Calculated properties

compound	symmetry	case	theory	remark	work function [eV]
Ta2WGe6	C222	(001) surface, 6.7 Å film	SCAN+rVV10	-	4.38
Sr6GeN2(010) slab	C2/m, monoclinic	thickness t = 5.3 Å	r²SCAN+D3(BJ)	-	2.48
Pd3CuGa2(110) slab	P4/mmm, tetragonal	thickness t = 8.9 Å	r²SCAN	-	4.80
SrLa7(100) slab	Immm, orthorhombic	thickness t = 9.2 Å	r²SCAN+SOC	-	2.75
HfS	I41md	(110) surface, 3.6 Å film	r²SCAN	-	3.13
CrRuIrGa	-	slab cut parallel to the (110) plane, thickness ~10 Å, Mn replacing the outermost Cr atoms	r²SCAN	doubtful	4.61
Mn3Ni2(001) slab	P4/mmm, tetragonal	thickness t = 7.6 Å	HSEsol	-	3.86
Pd3Ag4(100) slab	Immm, orthorhombic	thickness t = 7.0 Å	GGA-PBEsol	-	4.65
NbWS3Se	P2_1/m, monoclinic	two-dimensional crystal, 2 layers thick	DFT-LDA	-	5.89
Pd2AgSb(110) slab	Fm-3m, cubic	thickness t = 11.4 Å	DFT-LDA	-	5.01
BaMg2AuZn(100) slab	I4mm, tetragonal	thickness t = 6.7 Å	optB88-vdW	-	3.35
SrMgZn(11-20) slab	P-6m2, hexagonal	thickness t = 12.0 Å	r²SCAN-L	-	3.05